We ran PBEsol on Ga2AlPAs2 in P3m1, #156 ((0001) in-plane biaxial strain of +1.5%) and found that its lowest optical phonon at the zone centre (negative if imaginary) is 56.59 cm⁻¹, its mean lattice thermal conductivity at 300 K is 28.92 W/(m K), its lattice thermal conductivity across the c axis at 300 K is 31.87 W/(m K), its lattice thermal conductivity along the c axis at 300 K is 23.03 W/(m K) and its mean lattice thermal conductivity at 300 K with a single isotope of each element is 29.34 W/(m K). We ran PBEsol on Al4AsBi3 in P-43m, #215 and found that its energy of formation is 0.01 eV per atom. When CsTaOBrF3 in P1, #1 is calculated with RS-DDH+SOC, the computed smallest direct gap is 5.592 eV. When RbAgS in P-6m2, #187 is calculated with PBEsol (remark: without LO-TO splitting), the top optical phonon is 209 cm⁻¹. We ran PBEsol+DMFT on La2Pd2PBiO2 in P4mm, #99 (pressure: 2.5 GPa) and found that its largest lasting moment of a d shell in the paramagnet is 0.029 μB, its largest instantaneous moment of a d shell is 0.762 μB and its mass enhancement of the quasiparticles is 1.019. We ran vdW-DF-cx on RbScGeBr2Cl4 in C2, #5 and found that its energy of mixing from RbScGeCl6 and RbScGeBr6 in the P312 structure is -3.121 meV/atom. When Al3PAs2 in Cmc2_1, #36 is calculated with AK13 (remark: doubtful), the mean electron mass is 0.39 electron masses. We ran HSE06 on Y3Ru2Au in P4/mmm, #123 (+3% uniaxial strain parallel to [100]) and found that its computed band gap is 0.00 eV.